DFT results

Q: What does r2SCAN on r2SCAN+rVV10 geometries give for a surface As atom (bonded to 3 Ga, and to Al of the adsorbate; 0.2 Å below the adsorbate-free surface's top heavy atom) beside intact adsorbed AlMe2Cl on bare, unpassivated (110) GaAs (at a coverage of 0.74/nm²)?
A: The Bader effective charge of arsenic in the ground state is -0.97 e and the Bader charge on As in the core-hole state, including the charge of the hole is -0.93 e.

Q: What does r²SCAN give for Si replacing Ga next to an As monovacancy in CuAu-I ordered InGaAs₂ in P4̄m2, #115 (In and Ga in alternate (001) planes (the real alloy is mostly random), charge 0, atom: As with 1 Si at 2.47 Å, 1 Ga at 2.49 Å and 2 In at 2.63 to 2.64 Å, 2.5 Å from the defect) (remark: the vacancy's electrons may be shared out unevenly)?
A: The ground-state partial charge on arsenic from Bader analysis is -0.75 e and the change in As Bader charge relative to the perfect crystal is -0.06 e.